crystal  symmetry  system  method  surface energy γ [J/m2]
hexagonal Ru₂B₃  No. 194  (10-10)-oriented surface  r2SCAN  2.7